First-principles data

Task: estimate the DFT-LDA result for the neutral arsenic vacancy (site 2 of 4) in As4 B5 Sb1 [R3m] (30-atom cell, chemical potentials of the pure elements) (remark: doubtful: it includes the strain energy of another functional's geometry).
Answer: E_f 5.90 eV

Task: estimate the DFT (PBEsol) result for a neutral Se vacancy (next to 3 V) in V3FeGaSe8 [R3m] (26-atom cell, from the pure elements).
Answer: E_f 3.53 eV

Q: What does vdW-DF2 give for neutral indium on the gallium site (site 2 of 2) in Al2 Ga2 In3 P7 [R3m] (42-atom cell, chemical potentials of the pure elements) (remark: doubtful: it includes the strain energy of another functional's geometry)?
A: The E_f is 0.71 eV.

Q: What does optB88-vdW give for a neutral Ni-on-Cr antisite in Ag2NiCr2Se6 [C2/m] (33-atom cell, from the pure elements) (remark: doubtful: it includes the strain energy of another functional's geometry)?
A: The E_f is 1.15 eV.

Q: What does SevenNet-0 (machine-learned potential) give for neutral rubidium on the cesium site in Cs2 F6 Ga1 Rb1 [Fm-3m] (40-atom cell, chemical potentials of the pure elements)?
A: The E_f is 0.13 eV.

Task: estimate the PET-OMAD-S (machine-learned potential) result for neutral ruthenium on the aluminum site (next to 10 Al and 1 Ru) in Al12 Ni1 Ru1 [Amm2] (42-atom cell, chemical potentials of the pure elements).
Answer: E_f -1.49 eV

Task: estimate the DFT (PBEsol) result for the neutral silicon vacancy (site 4 of 4) in C3 Si2 Ta1 [Cm] (36-atom cell, chemical potentials of the pure elements) (remark: doubtful: the cell isn't fully relaxed).
Answer: E_f 3.28 eV

Task: estimate the hybrid DFT (HSE06) result for a neutral Sb vacancy in HfSbTe [C2/m] (30-atom cell, from the pure elements) (remark: doubtful: it includes the strain energy of another functional's geometry).
Answer: E_f 1.58 eV

Q: What does hybrid DFT (HSE06) give for the neutral aluminum vacancy (site 1 of 6) in Al6 Cu3 Ni2 Pt1 [P4mm] (48-atom cell, chemical potentials of the pure elements) (remark: doubtful: it includes the strain energy of another functional's geometry)?
A: The E_f is 1.98 eV.

Task: estimate the DFT-LDA result for the neutral germanium vacancy (site 7 of 12) in Ge12 Si1 Sn1 [R3m] (42-atom cell, chemical potentials of the pure elements) (remark: doubtful: it includes the strain energy of another functional's geometry).
Answer: E_f 2.60 eV

Q: What does DFT (r2SCAN) give for a neutral S interstitial in Pb2SnS2Te [P3m1] (36-atom cell, from the pure elements) (remark: doubtful: the cell's symmetry or starting geometry may have kept it from a lower structure)?
A: The E_f is 0.39 eV.

Q: What does hybrid DFT (HSE06) give for neutral tantalum on the titanium site in ordered TiTa0.5Nb0.5C2 [Pmmm] (32-atom cell, chemical potentials of the pure elements) (remark: doubtful: it includes the strain energy of another functional's geometry)?
A: The E_f is 0.58 eV.

Q: What does r2SCAN+SOC give for the neutral palladium vacancy (next to 8 Pd, 2 Ta and 2 Te) in Pd6 Ta1 Te1 [P4/mmm] (32-atom cell, chemical potentials of the pure elements) (remark: doubtful: it includes the strain energy of another functional's geometry)?
A: The E_f is 1.37 eV.

Q: What does SevenNet-l3i5 (machine-learned potential) give for a neutral Ge vacancy (next to 2 S and 4 Te) in Sn3Ge3STe5 [P1] (24-atom cell, from the pure elements) (remark: doubtful)?
A: The E_f is 0.35 eV.

Task: estimate the MACE-MPA-0 (machine-learned potential) result for the neutral niobium vacancy in Ca1 Ir2 Nb1 Ti1 [I-4m2] (25-atom cell, chemical potentials of the pure elements).
Answer: E_f 2.41 eV

Q: What does PET-OMat-S (machine-learned potential) give for a neutral Sc vacancy (next to 8 Ag and 6 Sc) in Mg2Sc3Ag3 [C2/m] (32-atom cell, from the pure elements)?
A: The E_f is 1.47 eV.

Q: What does PET-MAD-S 1.6 (machine-learned potential) give for a neutral Zr-on-Y antisite in Y2Zr2N3 [P-1] (35-atom cell, from the pure elements)?
A: The E_f is 0.18 eV.

Task: estimate the hybrid DFT (HSE06) result for the neutral lanthanum vacancy in Ga1 La3 Mn1 S7 [P63] (24-atom cell, chemical potentials of the pure elements) (remark: not the ground state; doubtful: it includes the strain energy of another functional's geometry).
Answer: E_f 9.19 eV

Task: estimate the PET-OMat-S (machine-learned potential) result for a neutral Sr vacancy (12-fold site) in Sr6ZnIn [C2/m] (32-atom cell, from the pure elements).
Answer: E_f 0.63 eV

Q: What does hybrid DFT (HSE06) give for the neutral phosphorus vacancy in Co1 P1 S1 [Pmn21] (24-atom cell, chemical potentials of the pure elements) (remark: doubtful: it includes the strain energy of another functional's geometry)?
A: The E_f is 3.70 eV.

Task: estimate the MS-B86bl result for the neutral niobium vacancy in Nb2 Si2 V1 [P4/mbm] (30-atom cell, chemical potentials of the pure elements) (remark: doubtful: it includes the strain energy of another functional's geometry).
Answer: E_f 2.84 eV

Q: What does PET-MAD-S 1.6 (machine-learned potential) give for the neutral gold vacancy in Au1 V5 [Cmmm] (24-atom simulation cell, Au-rich chemical potentials)?
A: The E_f is 2.13 eV.

Q: What does DFT (r2SCAN) give for a neutral Sc vacancy (6-fold site) in Sc5CuS8 [F-43m] (28-atom cell, from the pure elements)?
A: The E_f is 8.46 eV.

Task: estimate the optB88-vdW result for the neutral selenium vacancy (site 2 of 4) in ordered Ga0.75Al0.25Se [P63mc] (48-atom cell, chemical potentials of the pure elements) (remark: doubtful: it includes the strain energy of another functional's geometry).
Answer: E_f 3.21 eV

Q: What does PET-OMAD-S (machine-learned potential) give for the neutral germanium vacancy (4-fold site) in Ge1 S1 [Amm2] (24-atom simulation cell, Ge-rich chemical potentials) (remark: doubtful: it includes the strain energy of another functional's geometry)?
A: The E_f is 1.43 eV.

Q: What does MS-PBEl give for the neutral zinc vacancy in Pd1 Si2 Y3 Zn3 [P31m] (27-atom cell, chemical potentials of the pure elements) (remark: doubtful: it includes the strain energy of another functional's geometry)?
A: The E_f is 1.66 eV.

Q: What does vdW-DF-cx give for the neutral hydrogen interstitial in B2 P1 V5 [I4/mcm] (32-atom cell, chemical potentials of the pure elements) (remark: doubtful: it includes the strain energy of another functional's geometry)?
A: The E_f is -0.60 eV.

Q: What does hybrid DFT (HSE06) give for neutral niobium on the tantalum site in C3 Nb5 Ta1 [R3] (36-atom cell, chemical potentials of the pure elements) (remark: doubtful: it includes the strain energy of another functional's geometry)?
A: The E_f is 0.18 eV.

Q: What does hybrid DFT (HSE06) give for the neutral copper vacancy in Cu1 Mn1 Se2 Tl1 [I-4m2] (25-atom cell, chemical potentials of the pure elements) (remark: not the ground state; doubtful: it includes the strain energy of another functional's geometry)?
A: The E_f is 0.79 eV.

Task: estimate the hybrid DFT (HSE06) result for a neutral Ca-on-In antisite in Ca2InBiN [P4/mmm] (30-atom cell, from the pure elements) (remark: doubtful: it includes the strain energy of another functional's geometry).
Answer: E_f -2.22 eV

Task: estimate the DFT (PBEsol) result for a neutral gallium self-interstitial in Eu1 Ga4 [I4/mmm] (25-atom simulation cell, Ga-rich chemical potentials).
Answer: E_f 2.87 eV

Task: estimate the DFT (r2SCAN) result for a neutral Zr vacancy (site 2 of 3) in Zr3Ta2Ti3Si8 [Pm] (32-atom cell, from the pure elements).
Answer: E_f 3.28 eV